First-principles data

Task: estimate the DFT-r2SCAN result for Li2NiAl in F-43m.
Answer: K_0 70 GPa

Task: estimate the DFT-r2SCAN result for Zr7C6 in R-3.
Answer: K_0 196 GPa

Q: What does DFT-r2SCAN give for orthorhombic Mo3B4 in Immm, No. 71?
A: The K_0 is 322 GPa.

Task: estimate the DFT-r2SCAN result for Th2GeAs in R-3m.
Answer: K_0 98 GPa

Task: estimate the DFT-r2SCAN result for monoclinic GaCoLa in C2/m, No. 12.
Answer: K_0 60 GPa

Q: What does r2SCAN+U+rVV10 give for MnHAsO3 in P-31m?
A: The K_0 is 27 GPa.

Task: estimate the r2SCAN+rVV10 result for tetragonal Sn8MoMg7Sb16 in P-4, No. 81.
Answer: K_0 43 GPa

Experimentally, BeF2 (amorphous) has a bulk modulus of 19 GPa (adiabatic).
Task: estimate the r2SCAN+rVV10 result for alpha-quartz BeF2 in P3121.
Answer: K_0 29 GPa

Q: What does r2SCAN+U give for Fe11O12 in P-1?
A: The K_0 is 172 GPa.

Task: estimate the r2SCAN+U result for tetragonal MoCu2O4 in I4_1/amd, No. 141.
Answer: K_0 27 GPa

Task: estimate the DFT-r2SCAN result for tetragonal Os2Ti5O2 in I4/mmm, No. 139.
Answer: K_0 225 GPa

Task: estimate the DFT-r2SCAN result for triclinic Mo2CuO6 in P-1, No. 2.
Answer: K_0 108 GPa

Task: estimate the DFT-r2SCAN result for orthorhombic Ga2Mo2TaB4 in Pmma, No. 51.
Answer: K_0 247 GPa

Q: What does DFT-PBEsol give for L12 hafnium trialuminide in Pm-3m, No. 221?
A: The K_0 is 110 GPa.

Task: estimate the DFT-r2SCAN result for hexagonal Al3ReTa2 in P6_3/mmc, No. 194.
Answer: K_0 202 GPa

Task: estimate the DFT-r2SCAN result for SrB5C2N3 in Cmcm.
Answer: K_0 119 GPa

Q: What does DFT-r2SCAN give for Ti6Rh3Pd4GeAs6 in R3?
A: The K_0 is 140 GPa.

Task: estimate the DFT-PBEsol result for monoclinic Zr18O4N17 in C2/m, No. 12.
Answer: K_0 199 GPa

Q: What does DFT-r2SCAN give for CuPtO2 in Pmmm?
A: The K_0 is 185 GPa.

Task: estimate the DFT-r2SCAN result for orthorhombic TiBaN2 in Pbca, No. 61.
Answer: K_0 89 GPa

Q: What does DFT-r2SCAN give for hexagonal Sn2Ga3Hf10C6 in P-6m2, No. 187?
A: The K_0 is 150 GPa.

Q: What does DFT-PBEsol give for YHf2N3 in P63mc?
A: The K_0 is 241 GPa.

Task: estimate the r2SCAN+rVV10 result for Cs2Ga7Te in R-3m.
Answer: K_0 25 GPa

Q: What does DFT-r2SCAN give for orthorhombic CuRhY2As2 in Pmmn, No. 59?
A: The K_0 is 109 GPa.

Q: What does r2SCAN+rVV10 give for orthorhombic Sc2Ge3Br in Cmcm, No. 63?
A: The K_0 is 51 GPa.

Task: estimate the DFT-r2SCAN result for trigonal Zr25Te48 in P-31m, No. 162.
Answer: K_0 31 GPa

Q: What does r2SCAN+rVV10 give for beta-Zn2BaAs2 in I4/mmm, No. 139?
A: The K_0 is 58 GPa.

Task: estimate the r2SCAN+rVV10 result for B3AsO6 in P212121.
Answer: K_0 13 GPa

Q: What does DFT-r2SCAN give for monoclinic Pt3NiW2 in C2/m, No. 12?
A: The K_0 is 287 GPa.

Q: What does r2SCAN+D4 give for triclinic NbTeSeI2 in P1, No. 1?
A: The K_0 is 20 GPa.

Task: estimate the r2SCAN+D4 result for BiV2Te3I in P3m1.
Answer: K_0 30 GPa

Q: What does DFT-r2SCAN give for orthorhombic Pd3ZnO6 in Cmmm, No. 65?
A: The K_0 is 202 GPa.